Simulation summary

HSE06+D3 run on rhombohedral Li2VTe2 (space group R-3m) finished: net magnetic moment μ = 0.00 μB/atom
r²SCAN+rVV10 run on trigonal Cd3In2Se6 (space group P-3m1) finished: net magnetic moment μ = 0.00 μB/atom
r²SCAN run on tetragonal TiMnH4 (space group P4/mmm) finished: net magnetic moment μ = 0.00 μB/atom
r²SCAN run on orthorhombic Sr2NiH6 (space group Cmce) finished: net magnetic moment μ = 0.00 μB/atom
r²SCAN run on monoclinic Cs2BiVO6 (space group P21/m) finished: net magnetic moment μ = 0.00 μB/atom
r²SCAN run on Li2Th2Si3 (space group Cmcm) finished: net magnetic moment μ = 0.00 μB/atom
optB86b-vdW run on trigonal BS (space group P-3m1) finished: net magnetic moment μ = 0.00 μB/atom
r²SCAN+U run on rhombohedral Cu8ZnCoTa6O24 (space group R3) finished: net magnetic moment μ = 0.00 μB/atom
vdW-DF3-opt2 run on monoclinic KTa2RuTe3 (space group P21/m) finished: net magnetic moment μ = 0.00 μB/atom
r²SCAN run on rhombohedral Be7O6S (space group R3) finished: net magnetic moment μ = 0.00 μB/atom
r²SCAN run on trigonal Mg14Ti7O12N9 (space group P-3m1) finished: net magnetic moment μ = 0.00 μB/atom
r²SCAN+U run on gamma-Ti3O5 (space group C2/c) (remark: the magnetic order is undecided) finished: net magnetic moment μ = 0.25 μB/atom
r²SCAN+rVV10 run on triclinic C10H17 (space group P-1) finished: net magnetic moment μ = 0.00 μB/atom
r²SCAN+D4 run on alpha-Zr (space group P63/mmc) finished: net magnetic moment μ = 0.00 μB/atom
r²SCAN+rVV10 run on hexagonal TiRuAs (space group P-62m) finished: net magnetic moment μ = 0.00 μB/atom
r²SCAN run on FeGe (space group Pnma) finished: net magnetic moment μ = 1.00 μB/atom [experimental value: FeGe (B20, P213): saturation moment per atom 0.5 μB (bulk, field-saturated helimagnet)]
r²SCAN run on MnScGaS4 (space group Pnma) finished: net magnetic moment μ = 0.00 μB/atom
r²SCAN run on CoPdO2 delafossite finished: net magnetic moment μ = 0.00 μB/atom
r²SCAN run on orthorhombic BaMg4Ag (space group Pmma) finished: net magnetic moment μ = 0.00 μB/atom
r²SCAN+rVV10 run on KBaBi (space group P63/mmc) finished: net magnetic moment μ = 0.00 μB/atom
HSE run on monoclinic SrNb2N4 (space group P21/c) finished: net magnetic moment μ = 0.00 μB/atom
r²SCAN+rVV10 run on tetragonal TlInTe2 finished: net magnetic moment μ = 0.00 μB/atom
r²SCAN run on orthorhombic Sr2Bi2ZnTi3O12 (space group Cmm2) finished: net magnetic moment μ = 0.00 μB/atom
r²SCAN run on rhombohedral Pd2GaVO4 (space group R-3m) finished: net magnetic moment μ = 0.00 μB/atom